DFT results

Compound  Space group  System  Method  Remark  Result
Mg3IrTa4  Pmmm  -  PBEsol  doubtful: it relaxed to a cell whose proportions differ from the given one's by over 8%  K0 143 GPa
InIr2Y  P6_3/mmc  -  MACE-MPA-0 (machine-learned potential)  without LO-TO splitting  highest-frequency Γ mode without LO–TO splitting 155 1/cm
ZrY2CaO6  R3  shear strain of +4.5% between the [0001] and [11-20] directions  PBEsol  doubtful  effective mass of electrons 0.65 m₀
chalcopyrite SnCdAs2  -  (110)-plane biaxial strain: +0.75%  mTASK  -  median photon energy of the optical transitions 3.799 eV
Zn2LaSrSi2  Pmma  -  SevenNet-l3i5 (machine-learned potential)  -  lowest zone-center optical phonon frequency (negative if imaginary) 54.16 1/cm
WAl2  P6422  at 2 GPa  r2SCAN  -  cell volume per atom 15.0 A^3/atom
Hg2MgS3  Imm2  -  HSE06  -  lattice parameter along the a axis 4.142 Å; cell length b 12.36 Å; lattice parameter c 5.808 Å; ρ_calc 5.825 g/cm3; mean nearest-neighbour (NN) spacing 2.490 Å
ZnHg2SSe2  Cmc2_1  -  Stillinger-Weber (force field)  -  cell volume per atom 25.2 A^3/atom
Na2ZnSiSe4  I-42m  -  PET-MAD-S 1.6 (machine-learned potential)  -  K0 37 GPa
InRh2Fe  P4/mmm  -  WC  -  DOS near EF (about ±0.2 eV) 0.819 states/eV per atom; average Fermi velocity 2.320 10⁵ m/s; DOS spin polarization near EF -68.89 %; largest atomic spin magnetic moment 3.107 Bohr magnetons; MCA energy (positive for easy-axis anisotropy) -0.150 meV atom⁻¹; magnetocrystalline anisotropy energy density (positive for an easy axis) -1.647 MJ/m³
Sn2Au3Ni3  Pm  (001)-plane biaxial strain: +1.6%  r2SCAN  doubtful: two programs disagree under PBEsol  first-shell Sn bond distance (max.) 3.163 Å
VTaB4  Pmma  -  r2SCAN  -  ρ_calc 8.950 g/cm3; mean nearest-neighbour (NN) spacing 1.941 Å; lattice parameter along the a axis 3.050 Å; cell length b 3.177 Å; lattice parameter c 10.54 Å; Ta-site bond length averaged over the 12 nearest neighbours 2.389 Å
SnKH  P2_1/m  -  r2SCAN  -  K0 17 GPa
CuTiSc  P-62m  -  r²SCAN+rVV10  -  formation energy -0.08 eV atom⁻¹
fcc Rn  -  -  r²SCAN+D3(BJ)  -  ρ_calc 5.569 g/cm3; mean nearest-neighbour (NN) spacing 4.541 Å; lattice parameter along the a axis 6.421 Å; Rn-site bond length averaged over the 12 nearest neighbours 4.541 Å
In3AlAs2Sb2  Amm2  -  PET-OMat-S (machine-learned potential)  -  K0 45 GPa